Computed values

| crystal | space group | method | states at the Fermi level per eV per atom of its element (Ni 3d) | states at the Fermi level per eV per atom of its element (Pd 4d) | states at the Fermi level per eV per atom of its element (Sb 5s) | states at the Fermi level per eV per atom of its element (Sb 5p) |
|---|---|---|---|---|---|---|
| NiPdSb | P4/nmm, No. 129 | r²SCAN | 0.81 | 0.36 | 0.067 | 0.59 |